Simulation summary

1. a shorted capacitor of wurtzite Ga0.67Sc0.33N (0001) between N-ended TiN(111) electrodes, 8 cation planes thick, ordered alloy with zigzag chains of the rarer cation, rock-salt TiN strained to fit the film, abrupt single-domain model, at the interface that the polarization points away from: r2SCAN+rVV10 (remark: not checked against measurements) N(film)–N(electrode) contacts per unit interface area 7.0 per nm², closest-contact distance d_min from film-side N to electrode-side N 1.43 Å, mean interfacial contact distance d(N–N) between film and electrode 1.43 Å, area-normalised count of contacts from film scandium to electrode nitrogen 3.5 per nm², minimum d(Sc–N) across the interface (film Sc, electrode N) 2.16 Å, average Sc(film)–N(electrode) contact distance 2.16 Å
2. shorted AlN thin-film capacitor (wurtzite structure, (0001) orientation) with MoN(0001) electrodes terminated by nitrogen, 8 cation planes thick, NiAs-type MoN strained to fit the film, abrupt single-domain model, at the interface that the polarization points away from: r2SCAN+rVV10 (remark: not checked against measurements; an electrode reconstructed) N(film)–N(electrode) contacts per unit interface area 10.3 per nm², closest-contact distance d_min from film-side N to electrode-side N 1.43 Å, mean interfacial contact distance d(N–N) between film and electrode 1.43 Å, area-normalised count of contacts from film aluminum to electrode nitrogen 5.1 per nm², minimum d(Al–N) across the interface (film Al, electrode N) 1.94 Å, average Al(film)–N(electrode) contact distance 1.94 Å